{"formula": "γ-H4NBr", "case": "2D form, 1L", "xc": "DFT-LDA", "electron affinity χ [eV]": 2.54}
{"formula": "MoNi2Si2", "sg": "P4/mbm", "xc": "MACE-MPA-0 (machine-learned potential)", "mean atomic volume [Å³/atom]": 12.0}